HSE06 on r2SCAN geometries gives an O atom (neighbours Ga at 1.88 Å (which has 4 O), Zn at 1.95 Å (3 O), In at 2.16 Å (5 O); 2.08 Å from the defect) at an O vacancy holding one H (charge -1; as H on metal; the missing O was bonded to 1 In, 1 Ga and 1 Zn; nearest metals Ga at 1.7 Å, In at 2.0 Å, Zn at 2.2 Å, Ga at 3.2 Å and Ga at 3.7 Å) in a-In–Ga–Zn–O with cation ratio In:Ga:Zn = 1:4:1 (remark: such values missed their lab check; a learned potential made the glass; metals trap two of the electrons, and in HSE06 such forms are almost never as stable as charge +1) a NQCC C_Q for ¹⁷O of 4.90 MHz and a quadrupolar asymmetry parameter η$_{Q}$ of 0.27.

RPBE gives Zr segregated at the Σ3 (111)[1$\bar{1}$0] symmetric tilt grain boundary in fcc Rh (one segregated atom for every 0.75 nm² of boundary) (remark: the same calculation in r2SCAN missed its lab check) a solute segregation energy to the lowest-energy site from a substitutional site in bulk Rh (negative if bound) of -0.08 eV.

transition-state theory with Eckart tunneling on ωB97M-V//ωB97X-D3(BJ) predicts that the protonolysis reaction SiCl(CH$_{3}$)$_{3}$(g) + HBr(g) → SiBrCl(CH$_{3}$)$_{2}$(g) + CH$_{4}$(g) (remark: this method missed its lab check on rates) has a log₁₀ of the rate coefficient in cm³ molecule⁻¹ s⁻¹ at 100 °C in the high-pressure limit of -33.9, a log₁₀ of the rate coefficient in cm³ molecule⁻¹ s⁻¹ at 200 °C in the high-pressure limit of -29.6, a log₁₀ of the rate coefficient in cm³ molecule⁻¹ s⁻¹ at 300 °C in the high-pressure limit of -26.7 and a log₁₀ of the rate coefficient in cm³ molecule⁻¹ s⁻¹ at 400 °C in the high-pressure limit of -24.7.

r²SCAN gives Ca substituting for Ga complexed with Zr substituting for Ga in monoclinic Ga$_{2}$O$_{3}$ (charge state 0, at the Ga site coordinated by 6 O at 1.94–2.07 Å) (remark: such values missed their lab check) an O 1s E$_{B}$(defective) − E$_{B}$(pristine) in the initial-state picture for an atom 3.4 Å from the defect centre of 0.29 eV, an O 1s E$_{B}$(defective) − E$_{B}$(pristine) in the initial-state picture for an atom 3.5 Å from the defect centre of 0.06 eV, an O 1s BE shift vs. the defect-free crystal in the initial-state approximation (single atom 3.6 Å from the defect centre, 3rd highest in value of 3 environments at this distance) of -0.81 eV, an initial-state O 1s core-level binding energy shift relative to the pristine crystal for an atom 3.6 Å from the defect center (2nd highest value among 3 inequivalent site types at that distance) of -0.53 eV and an initial-state O 1s BE shift vs. pristine bulk (one atom at 3.6 Å from the defect center, highest-valued of 3 distinct environments there) of 0.26 eV.

LDA predicts that a bilayer of GaSe-type In2SeTe (Se-In-In-Te from the bottom) on GaSe-type In2SeTe (Te-In-In-Se from the bottom) sliding from AbbA BaaB to AbbA CbbC stacking (sites labeled bottom to top, uppercase for anions and lowercase for cations) (remark: not checked against measurements) has a unit-cell parameter frozen at the single-layer value of 4.097 Å, an interlayer slip barrier out of AbbA CbbC stacking of 42.75 meV per unit cell, a sliding barrier per area (out of AbbA CbbC stacking) of 2.942 meV/Å², an interlayer sliding barrier for sliding away from AbbA BaaB stacking of 19.03 meV per unit cell and a peak interlayer shear stress (out of AbbA CbbC stacking) of 636 MPa.

HSE06 gives Hg substituting for Zr in monoclinic ZrO$_{2}$ (space group P2$_{1}$/c) (charge -1, spin 1/2, about C1 symmetry, nucleus: Zr with 7 O at 2.01 to 2.33 Å, 4.67 Å from the atom with the most spin) (remark: this charge is never the stable one; the isotropic part is numerically unsure by about 3 MHz; the isotropic part lacks core polarization) an a$_{iso}$(⁹¹Zr) of -16.1 MHz.

rev-vdW-DF2//r2SCAN+rVV10 predicts that the etch step (*Ge)3GeBr + H2O(g) + H2O(g) → (*Ge)3Ge(OH) + HBr(g) + H2O(g) (H2O replacing Br, with a second H2O as the proton's relay) on Ge(111) with one Br on each top Ge atom (1.25 nm² supercell) (remark: r2SCAN+rVV10 missed its lab check on barriers; a higher saddle may lie on the way) has an intrinsic barrier from the adsorbed state of 1.23 eV, a transition-state energy vs. reactants at infinite separation of 0.76 eV and a reverse activation barrier relative to the adsorbed products of 0.84 eV.

r²SCAN predicts that an O atom (bonded to 2 Ga and 1 Zn; 2.87 Å from the defect) at an O vacancy holding two H (charge 0; as two H on metals; the missing O was bonded to 1 Ga and 3 Zn; nearest metals Zn at 2.0 Å, Ga at 2.2 Å, Zn at 2.3 Å, Zn at 2.3 Å and Ga at 3.3 Å) in gallium zinc oxide (amorphous, 1 Ga per 2 Zn) (remark: such values missed their lab check; a learned potential made the glass) has a NQCC C_Q for ¹⁷O of 5.19 MHz and a quadrupolar asymmetry parameter η$_{Q}$ of 0.35.

r2SCAN molecular dynamics predicts that one impact of a neutral 25 eV Ar atom on pristine (100) facet of TiN (normal incidence, on a line 0.63 Å from N at the top and 1.49 Å from Ti 0.2 Å below the top, slab at 0 K, depth measured down from the highest host atom, negative above it) (remark: one trajectory, not a mean) has a kinetic energy of the substrate at t = 41.2 fs of 10.21 eV, a kinetic energy of the substrate at t = 77.6 fs of 6.81 eV, a kinetic energy of the substrate at t = 99.6 fs of 7.52 eV, a kinetic energy of the substrate at t = 118.6 fs of 11.12 eV, a kinetic energy of the substrate at t = 149.9 fs of 10.10 eV and a kinetic energy of the substrate at t = 164.5 fs of 7.61 eV.

r2SCAN+rVV10 on rescaled rev-vdW-DF2 geometries predicts that fluorine interstitial in the subsurface region of NiSi$_{2}$(111) (Si-terminated) (fluorine overlayer of 9.8 atoms/nm² (5 per cell), most loosely bound atom at its most stable interstitial site 2.58–5.16 Å deep, others left adsorbed) (remark: the same calculation in rev-vdW-DF2 missed its lab check on pure metals; reference state: metastable, as a structure with another adatom moved lies lower) has a ΔE vs. F(ads) of 3.94 eV.

GGA-PBEsol gives the band of the O-H stretch of hydrogen-bonded OH bonded to Si (one mode per cell) at the reacting site after the step O-H* + O-Si(nPr)Cl2* → (O)2Si(nPr)Cl* + HCl (earlier: Si(nPr)Cl3 binds at O-H and loses Cl as HCl) on a-SiO$_{2}$ surface at a coverage of 4.1 OH/nm² (1.5 nm² surface cell) (remark: not checked against measurements; one small patch, and a learned potential made the glass; the product may have lower forms; rough, from few k-points) an I$_{IR}$ per cell (in-plane, x + y) of 1300 km/mol.

HSE06 gives Rh substituting for Zn in cubic ordered Mg$_{0.25}$Zn$_{0.75}$Se (space group P$\bar{4}$3m) (atomically ordered alloy) (remark: less sure for a partly filled d or f shell; the host's gap may be too narrow) an E(+1/0) - E$_{VBM}$ of 0.39 eV, an E$_{CBM}$ - E(+1/0) of 2.25 eV, an E(0/-1) - E$_{VBM}$ of 2.07 eV and an E$_{CBM}$ - E(0/-1) of 0.57 eV.

r²SCAN gives a Zn atom (bonded to 4 O; 3.30 Å from the defect) at an O vacancy (charge +2; the missing O was bonded to 1 In and 3 Zn; nearest metals Zn at 2.2 Å, Zn at 2.4 Å, Zn at 2.4 Å, In at 2.6 Å and Zn at 3.1 Å) in indium zinc oxide (amorphous, 1 In per 3 Zn) (remark: not checked against measurements; a learned potential made the glass; without the cell's charged background, about 0.2 eV higher per unit of positive charge; with the core hole its sign may differ) a Zn 1s XPS binding energy shift (initial-state approximation) referenced to the mean of all Zn sites in the defect-free film of 0.21 eV and a defect-induced initial-state shift in the Zn 1s binding energy of the same atom of 0.03 eV.

rev-vdW-DF2 gives the reaction Al(N(CH3)2)2(Me-amd)* → Al(N(CH3)2)(Me-amd)* + N(CH3)2* on Al/Cu-terminated θ-CuAl2(101) (Me-amd: N,N'-dimethylacetamidinate) (remark: this method puts whole depositions too far uphill) an energy change of the surface reaction, each species adsorbed on its own of -0.37 eV.

HSE06-D3(BJ)//r2SCAN+rVV10 predicts that the etch step SOCl2(g) → Cl (on 1 Cu) + SOCl (on 3 Cu), with the surface's Cu-Cu and Cu-Cu formed, and Cu-Cu, Cu-Cu, Cu-Cu and Cu-Cu parted (SOCl2 breaking its S-Cl bond) on unpassivated Cu$_{2}$O(111) surface (cell area 1.24 nm²) (remark: its electronic state is in doubt; the surface is metastable, as it has a lower form) has a calculated HOMO–LUMO gap of the thin slab with the reaction products adsorbed, including surface states of 0.82 eV.

ωB97M-V//r2SCAN+rVV10 predicts that the reaction O-H* + Mn(EtCp)2 → O-Mn(EtCp)* + EtCpH (first ligand exchange) on hydroxylated monoclinic HfO$_{2}$($\bar{1}$11) surface with terminal and bridging OH densities of 2.3 and 2.3 nm⁻², respectively (1.31 nm² supercell) (remark: r2SCAN+rVV10 missed its lab check on barriers; a lower path may exist; crowded by its periodic images) has a forward reaction barrier from the adsorbed state of 0.82 eV and an E$_{a}$,rev (from adsorbed products) of 0.70 eV.

LAK on r2SCAN geometries gives an O vacancy holding one H (charge 0; with one electron trapped on metals) in a-In–Ga–Zn–O with cation ratio In:Ga:Zn = 1:2:1 (remark: not checked against measurements; a learned potential made the glass; such forms are almost never the stable ones; some sites may ionize in a larger cell; some sites have a separate and much higher structure than the next lower charge's) an average overall EPR linewidth (standard deviation) from In, Ga and H hyperfine interactions for 21 sites of 314.1 mT, a minimum standard deviation of the full EPR spectrum due to In, Ga and H hyperfine coupling among 21 sites of 59.8 mT, an rms width of the whole ESR spectrum from In, Ga and H hyperfine splittings (largest of 21 sites) of 883.3 mT and a site-to-site variability (1σ) of the overall EPR envelope width, taken as a standard deviation, from In, Ga and H hyperfine structure (21 sites) of 247.9 mT.

rev-vdW-DF2 gives an ordered monolayer of the thiol C12H26S (R-SH → RS* + ½ H2, R = dodecyl) on bare Ru(10-10) (4.36 molecules per nm², 1 per cell) (remark: this kind of calculation missed its lab check; such changes were mostly too negative) an overlayer-induced change in work function ΔW of -1.10 eV.

HSE06//r2SCAN+rVV10 predicts that the removal of one surface atom as GeCl(g) on 6.5 Cl atoms nm⁻² on initially bare Si$_{0.5}$Ge$_{0.5}$(100) with p(2×2) buckled dimers (1.23 nm² supercell) (remark: not checked against measurements; an upper bound; one random arrangement of the alloy) has a removal energy of the most easily removed site found, with surface species providing any ligands of 4.82 eV.

PBE0-D3(BJ)//ωB97X-D3(BJ) predicts that the protonolysis reaction Ga(C$_{2}$H$_{5}$)$_{2}$(NH$_{2}$)(g) + NH$_{3}$(g) → Ga(C$_{2}$H$_{5}$)(NH$_{2}$)$_{2}$(g) + C$_{2}$H$_{6}$(g) has a ΔH$_{r}$(T = 298 K) of -52.6 kJ/mol.

DD-r2SCAN gives Au on Hf's site in HfZrO4 (space group Pc) (net spin 0 μB at charge -3 and 1 μB at charge -4) (remark: it has rearranged away from the named sites; one charge is never the lowest (negative U); from an extrapolated curve; such barriers missed their lab check, and real ones can be far lower) a classical barrier for electron capture at charge state -3 (configuration-coordinate diagram) of 0.16 eV and an electron capture barrier from Marcus theory (initial charge state -3) of 0.13 eV.

RPBE//r2SCAN+rVV10 predicts that the etch step (*C)2(*CH)CH + H2O(g) → (*C)(*CH)CH(OH) + *CH (H2O breaking the C-C back bond) on diamond(100)-(2×1), with one H on each dimer atom (cell area 1.01 nm²) (remark: r2SCAN+rVV10 missed its lab check on barriers) has a ΔE‡ relative to the adsorbed reactants of 5.27 eV, a relative TS energy (separated reactants = 0) of 5.33 eV, an E$_{a}$ (reverse) of 1.24 eV and an overall activation energy (maximum energy increase from any state to any subsequent state) of 5.33 eV.

RPBE//rev-vdW-DF2 gives MoO$_{2}$Br$_{2}$(ads) on CO-precovered Mo(321) with a CO areal density of 7.2 × 10^14 cm⁻² (supercell area of 1.11 nm²) (remark: the same calculation in rev-vdW-DF2 missed its lab check on clean surfaces; the layer rearranges into a higher form than its reference, and a lower one may exist; it may split as it lands; an adsorbed state may be short-lived) a change in E$_{ads}$ with respect to the pristine surface (positive = less strongly bound) of 1.96 eV.

r2SCAN+rVV10 on r2SCAN geometries gives cleavage fracture on a (01$\bar{1}$2) plane decorated with Ca_Al substitutional defects in rhombohedral Al$_{2}$O$_{3}$ (space group R$\bar{3}$c) (corundum-type structure, 2.05 Ca per nm² or 1 per 2 primitive cells of the plane, neutral cell, cut between atomic planes 1.35 Å apart, with O outermost on both sides) (remark: not checked against measurements; may depend on the slab's thickness) a change in relaxed work of separation per Ca atom (bulk-to-surface segregation energy, negative if embrittling) of -3.14 eV, a change in relaxed work of separation ΔW$_{sep}$/W$_{sep}$,0 relative to the pure crystal of -23.4 % and a relaxed W$_{sep}$ (total for the two surfaces) of 3.37 J m⁻².

HISS predicts that Cl_O in amorphous In-Zn oxide (In:Zn = 5:1) (avg. over sites) (remark: a learned potential made the glass; not checked against measurements; the sites that gave a value needn't be typical; some of the neutral vacancies are shallow in r2SCAN, and may ionise in a larger cell) has a Fermi level, counted upwards from the conduction band minimum, at which the ion takes two electrons and parts into a neutral O vacancy and a distant ion (charge +1) of 0.89 eV.

r²SCAN predicts that N substituting for O in bixbyite In$_{2}$O$_{3}$ (charge +3, C1 symmetry, local vibrational mode: the only one, mainly a stretch of O-N) (remark: its lab check passed, but had no case like this) has a Δω$_{harm}$ (¹⁴N → ¹⁵N at the defect N) of -24.2 cm⁻¹ and a Δω$_{harm}$ (¹⁶O → ¹⁸O at an O site 1.27 Å from the defect N) of -35.8 cm⁻¹.

B2GP-PLYP-D3(BJ)//ωB97X-D3(BJ) gives the gas-phase dissociative electron attachment e⁻ + Cu(MeCp)2 → Cu(MeCp)⁻ + MeCp (remark: not checked against measurements) a reaction threshold energy from thermochemistry at 0 K of 0.90 eV.

r2SCAN+rVV10 on rev-vdW-DF2 geometries predicts that an ordered monolayer of the silanetriol C10H7F17O3Si (O-H* + R-Si(OH)3 → O-Si(OH)2R* + H2O, R = 1H,1H,2H,2H-perfluorodecyl) on hydroxylated wurtzite ZnO(0001), with 5.6 bridging OH per nm² (remark: not checked against measurements; the polar slab has an unscreened field; the silanes aren't cross-linked; a small difference, which magnifies errors; at one density or more, protons moved, so the layer isn't quite the equation's product; at one density or more, includes a rearrangement of the surface) has a grafting energy per additional molecule between grafting densities of 2.22 and 2.77 nm⁻² (negative = favourable) of -4.6 eV and a grafting energy per additional molecule between grafting densities of 2.77 and 3.70 nm⁻² (negative = favourable) of -0.8 eV.

PBE0-D3(BJ) on r2SCAN+rVV10 geometries predicts that the reaction Si-O + CH3OH → Si-OCH3 + H-O of one molecule with one Si-O bond in non-crystalline SiOCN with 11 atom % H (represented by Si$_{40}$O$_{40}$N$_{18}$C$_{10}$H$_{14}$) (averaged over 3 representative bonds) (remark: the same calculation in r2SCAN+rVV10 missed its lab check on reaction energies; the glass is a bond-switching model; at some sites the attacked bond doesn't fully break) has a reaction energy ΔE referenced to the isolated molecule and the bare glass, negative if favorable of 1.45 eV.

ωB97M-V/C-PCM//B3LYP-D4 predicts that the Y-O cleavage reaction in the wet etch of Y silicate by aqueous HF$_{2}$⁻ (model cluster Y(OH)$_{2}$(H$_{2}$O)-OSi(OH)$_{3}$) (3 extra explicit H2O, [etchant] = 1 M, incoming ligand coordinates to the metal first) (remark: this method missed its lab check; includes the metal's uptake of water; the metal may hold too few waters; forms with a further bridge, which can be much lower, were left out) has a relative free energy of the product complex (PC) at 25 °C, with the sum of the isolated reactants set to zero of -135.7 kJ/mol.

r²SCAN gives an O atom (bonded to 3 Ga; 1.81 Å from the defect) at an O vacancy (charge +2; the missing O was bonded to 3 Ga; nearest metals Ga at 2.2 Å, Ga at 2.4 Å, Ga at 2.5 Å, Ga at 2.5 Å and Ga at 2.8 Å) in amorphous Ga-Zn oxide (Ga:Zn = 5:1) (remark: not checked against measurements; a learned potential made the glass; includes a lasting rearrangement of the glass; without the cell's charged background, about 0.2 eV higher per unit of positive charge; with the core hole its sign may differ) an O 1s XPS binding energy shift (initial-state approximation) referenced to the mean of all O sites in the defect-free film of -0.15 eV and a defect-induced initial-state shift in the O 1s binding energy of the same atom of -0.64 eV.

r²SCAN predicts that an O atom (of a hydroxyl; neighbours Zn at 1.96 Å (which has 4 O), Zn at 1.96 Å (4 O), Zn at 2.19 Å (5 O); H at 0.978 Å; 0.98 Å from the defect) at interstitial H (charge +1; as a hydroxyl; nearest metals Zn at 2.4 Å, Zn at 2.5 Å, Zn at 2.5 Å, In at 2.6 Å and In at 3.0 Å) in a-In–Ga–Zn–O with cation ratio In:Ga:Zn = 2:1:2 (remark: such values missed their lab check; a learned potential made the glass; includes a lasting rearrangement of the glass) has a NQCC C_Q for ¹⁷O of -5.90 MHz and a quadrupolar asymmetry parameter η$_{Q}$ of 0.54.